Calculated properties

[r²SCAN-D4//ωB97X-D3(BJ)] gas-phase DEA reaction e⁻ + BeCl → Be + Cl⁻ (remark: not checked against measurements): thermochemical threshold energy at 0 K = 0.77 eV
[GGA-PBEsol] interstitial H in a stack of amorphous ZrO2 between TiN(001) electrodes with 5.2 extra O per nm², separation of 2.0 Å from the electrode's top atomic plane facing interface 1, areal concentration 8.6×10¹³ cm⁻² (remark: one site in one model; only its sign was checked against measurements): shift of the electron barrier (positive if the effective work function rises) = -0.09 eV
[r²SCAN ΔSCF on r²SCAN+rVV10 geometries] pristine Cu(111), F atom (bonded to C; one of 3 alike) of intact adsorbed CF3, surface coverage 1.14 nm⁻² (remark: not checked against measurements): core-level F 1s binding-energy shift (relative to F bonded to H in gaseous HF, after adding the adsorbate-free surface's work function) = -3.60 eV, initial-state part of the F 1s shift (relative to F bonded to H in gaseous HF, after adding the adsorbate-free surface's work function) = 0.55 eV, final-state (screening) part of the F 1s shift (relative to F bonded to H in gaseous HF, after adding the adsorbate-free surface's work function) = -4.15 eV
[LAK ΔSCF on r²SCAN geometries] amorphous oxide with a metal composition of In:Ga:Zn = 2:1:3, O atom (neighbours Zn at 1.94 Å (which has 4 O), Zn at 2.02 Å (4 O), In at 2.05 Å (5 O); 2.37 Å from the defect) at interstitial H (charge -1; as H on metal; nearest metals Zn at 1.6 Å, Zn at 1.9 Å, Zn at 2.1 Å, Zn at 2.3 Å and Zn at 3.0 Å) (remark: not checked against measurements; a learned potential made the glass; usually not the lowest form at this charge; without the cell's charged background, about 0.2 eV higher per unit of positive charge): core-level O 1s binding-energy shift (relative to its element's mean in the defect-free film) = -0.59 eV